Calculated properties

Crystal  Space group  System  Theory  Calculated smallest direct gap [eV]
CsHg2GaTe4  I222  (001) surface, 4.7 Å film  DFT-PBEsol  2.055
Cs2LaAgI6  P-3m1  (10-10) surface, 14.5 Å film  DFT-HSE06  3.612
Cd3ZnS3Te  Cm  (010) surface, 4.1 Å film  DFT-HSE06  3.351
InAl2BAs4  R3m  (11-20) surface, 5.9 Å film  DFT-HSE06  0.582
Rb2YScS4  -  (11-20) film, about 8 Å thick, with Na for the outermost Rb  DFT-HSE06  3.457
ScAgSe2  P212121  (001) surface, 13.1 Å film  vdW-DF-cx  1.049
KPtO6I  P312  (11-20) surface, 5.2 Å film  DFT-PBEsol  0.989
ordered SnS0.4Se1.6  C2/m  two-dimensional (2D) nanosheet, 1 layer  r2SCAN+D3(BJ)  1.165
yttrium orthoaluminate  Pmc21  (010) surface, 11.3 Å film  DFT-r2SCAN  4.288
Y3ScC2Se2  P3m1  (11-20) surface, 3.7 Å film  DFT (LDA)  1.245
Cs2CeI6  Fm-3m  (111) surface, 20.3 Å film  DFT-PBEsol  0.831
tetragonal scheelite bismuth vanadate  I41/a  (101) surface, 4.7 Å film  HISS  5.114